DFT results

[transition-state theory with Eckart tunneling on ωB97M-V//ωB97X-D3(BJ)] gas-phase oxidative addition of HCl to Co(CO)3 to form CoHCl(CO)3 (remark: this method missed its lab check on rates; overstated, as the saddle lies below the reactants; may be far slower at low pressure): log10 of the reaction probability per collision (100 °C, high-pressure limit) = -2.2, log10 of the reaction probability per collision (200 °C, high-pressure limit) = -2.2, log10 of the reaction probability per collision (300 °C, high-pressure limit) = -2.3, log10 of the reaction probability per collision (400 °C, high-pressure limit) = -2.3
[harmonic transition-state theory on r2SCAN+rVV10//rev-vdW-DF2] SiBr(CH3)3* → Si(CH3)3* + Br* on W(110) (remark: the same calculation in rev-vdW-DF2 missed its lab check on barriers): log10 of the forward rate constant in s⁻¹ (200 °C) = 9.5, log10 of the forward rate constant in s⁻¹ (300 °C) = 10.0, log10 of the forward rate constant in s⁻¹ (400 °C) = 10.3, log10 of the backward rate constant in s⁻¹ (300 °C, per site at unit coverages) = -6.1, log10 of the reaction probability per collision from the gas (300 °C) = 0.0
[optB88-vdW//rev-vdW-DF2] step N2H4* + O* → NH2NH* + OH* on Ru(0001) with a preadsorbed O coverage of 5.9 nm⁻², lateral cell area: 1.02 nm² (remark: not checked against measurements): reaction energy (each species adsorbed separately) = -0.16 eV
[DFT-LDA] 8-layer stack of BN in Ab Bc Ca Ab Bc Ca Ab Bc stacking, stacking sequence read from the bottom up, capital letters denote anions (remark: not checked against measurements): spacing between the facing atomic planes of layers 7 and 8 (from the bottom) = 3.228 Å
[binary-encounter-Bethe (BEB) theory on Hartree-Fock orbitals with an ωB97M-V threshold] gaseous Si(OH)(OMe)2, name: hydroxodimethoxosilicon (remark: not checked against measurements): total electron-impact ionization cross section at 8 eV = 0.0366 Å², total electron-impact ionization cross section at 10 eV = 0.289 Å², total electron-impact ionization cross section at 12 eV = 0.517 Å², total electron-impact ionization cross section at 15 eV = 1.29 Å², total electron-impact ionization cross section at 20 eV = 3.53 Å², total electron-impact ionization cross section at 30 eV = 7.60 Å²
[r2SCAN + Landauer transport] B1-TiN(111)/fcc-Rh(111) interface with Ti-terminated TiN, stack order bottom → top, 7:9 coincidence-lattice match, strained by at most 0.9%, twist angle 19° between consecutive crystals' close-packed rows (remark: this method missed its lab check on sharp joins of pure metals; an idealized interface): specific resistance = 0.815 fΩ m², mean electron reflection probability (incident from the lower TiN) = 46.8 %, mean electron reflection probability (incident from the upper Rh) = 68.1 %, Landauer conductance per area = 0.7049 ×10¹⁵ S/m²
[DFT (PBEsol)] (Sc, Ta)-codoped t-HfO2 (P42/nmc) with dopants on 3.12% and 3.12% of cation sites, respectively, zero pressure, one Hf30ScTaO64 SQS (remark: the same calculation in r2SCAN+rVV10 missed its lab check; the cell is held, and may deform if free; linear only in small fields; functionals disagree widely): mean static permittivity (at fixed strain) = 96.1, lowest principal static permittivity (at fixed strain) = 18.8, middle principal static permittivity (at fixed strain) = 121.5, highest principal static permittivity (at fixed strain) = 148.1
[HISS] interstitial H2 molecule in 5:1:6 amorphous In-Ga-Zn oxide (ratio In:Ga:Zn) (remark: a learned potential made the glass; not checked against measurements): standard deviation over sites beside voids of the lowest single-hop barrier (charge 0, from H2 to one H on metal and a hydroxyl) = 0.25 eV, standard deviation over sites beside voids of the lowest single-hop barrier (charge 0, H2 moves to another place) = 0.37 eV
[scalar-relativistic MP2] neutral F atom interacting with a neutral La atom in vacuum, for the lowest-energy unrestricted determinant found (remark: unlike r2SCAN's): net number of unpaired spins (0.7 Å apart) = 0.00, net number of unpaired spins (1 Å apart) = 0.00, net number of unpaired spins (1.1 Å apart) = 0.00
[rev-vdW-DF2 on r2SCAN+rVV10 geometries] one Bi atom on a free-standing trigonal-prismatic (1H) MoS2 monolayer lacking one S atom in the upper face and the S atom directly beneath it (remark: the same calculation in r2SCAN+rVV10 missed its lab check): binding energy (at its deepest site, against the free atom, positive if bound) = 2.79 eV, energy relative to the free atom (at the transition state for passing through) = 1.73 eV, energy relative to an adatom on the pristine sheet (at its deepest site) = -2.39 eV, energy relative to an adatom on the pristine sheet (at the transition state for passing through) = 2.14 eV
[PBEsol ΔSCF on r2SCAN geometries] HfZrO4 in Pc, Pt on Hf's site, polar orthorhombic phase, Hf and Zr in alternate (001) planes, charge -2, atom: O with 1 Pt at 1.98 Å, 1 Hf at 2.07 Å and 1 Zr at 2.12 Å, 2.0 Å from the defect (remark: such values missed their lab check): core-level O 1s binding-energy shift (relative to the same site in the perfect crystal) = 0.06 eV, core-level O 1s binding-energy shift (relative to the mean over O's sites in the perfect crystal) = -0.17 eV
[PBE0-D3(BJ)] gas-phase reaction Pb(OEt)2 → Pb(OH)(OEt) + C2H4 (remark: not checked against measurements): activation enthalpy at 298 K (one step) = 242.3 kJ/mol, activation entropy at 298 K and 1 bar (one step) = 4 J/(mol K)
[r2SCAN+rVV10] CF2 adsorbed on α-cristobalite SiO2(101) with 4.9 Si-CH3 per nm², coverage 0.61 per nm², intact (remark: at best metastable, as a reacted form is lower in r2SCAN+rVV10): deformation energy of the surface = 0.03 eV, deformation energy of the adsorbate = 0.00 eV, interaction energy of the deformed adsorbate and surface = -0.23 eV, nonlocal dispersion term of the adsorption energy = -0.14 eV, zero-point energy change on adsorption = 0.03 eV, highest harmonic wavenumber of the adsorbate = 1208 cm-1
[r2SCAN+rVV10] a free-standing (112) film of 6 cation layers cut from anatase (I41/amd) TiO2, with 4 H2O taken up on each face per 29 Å² cell (remark: not checked against measurements): mean bond length of O bound to 2 cations (at the surface) = 1.89 Å, mean Bader charge of O bound to 2 cations (at the surface) = -1.16 e, mean bond length of O bound to 3 cations (at the surface) = 1.95 Å, mean Bader charge of O bound to 3 cations (at the surface) = -1.17 e, mean bond length of OH bound to 1 cation (at the surface) = 1.87 Å, mean Bader charge of OH bound to 1 cation (at the surface) = -0.58 e
[PBE0-D3(BJ)//ωB97X-D3(BJ)] the gas-phase dissociation GaH2(NH3) → GaH2 + NH3 (remark: not checked against measurements): bond dissociation energy at 0 K = 0.72 eV
[ωB97M-V/SMD//B3LYP-D4] second intermediate in the aqueous cleavage of the Ti-N bond of Ti(OH)3-NHTi(OH)3 (a cluster model of the oxidised surface of a nitride of Ti) by NH2OH (by its O), 3 further explicit waters, etchant at 1 mol/L, a path on which the metal first binds the new group; at this point: with the bond whole and a new group other than water on the metal: Ti-N Wiberg bond order (bond to the leaving group) = 0.44, intrinsic atomic orbital charge on the central Ti = 1.38 e, intrinsic atomic orbital charge on the leaving N = -0.96 e